First-principles data

- molybdenum cobalt silicide MoCo3Si4 (space group R3, #146): GGA-PBEsol average volume per atom 11.7 Å³/atom
- magnesium scandium manganese sulfide Mg2Sc3MnS8 (space group R-3m, #166): GGA-PBEsol N(E) within ~0.4 eV of EF 0.158 states/eV per atom, DOS spin polarization near EF 79.26 %, highest spin magnetic moment among all atomic sites 3.610 μB
- Sr3Zn3Ga (space group P-1), Hg substituting for Zn (next to 2 Zn), 1 in 12: r2SCAN meta-GGA energy of substitution -0.67 eV
- Co-Ni-Al compound CoNiAl3 (space group Imm2, #44), (010) facet, 7.3 Å film: GGA-PBEsol net magnetic moment μ 0.10 μB/atom